formula & case & method & remark & BE(Hf 4f7/2) relative to E_vac of the surface prior to adsorption (single-line experimental calibration) [eV] \\
\hline
amorphous HfO2 surface at a coverage of 6.7 F atoms per nm² & surface Hf atom (bonded to 4 O and 2 F, and to O of the adsorbate; 3.3 Å below the adsorbate-free surface's top heavy atom) beside intact adsorbed hexafluoroacetylacetone (enol), at a coverage of 0.84/nm² & r2SCAN ΔSCF on r2SCAN+rVV10 geometries & its lab check passed, but had no case like this; one small patch, and a learned potential made the glass; the surface is metastable, as it has a lower form; its calibration, in a metal, may not carry over; a bond of the surface opens; less sure for a transition metal in a compound & 22.80 \\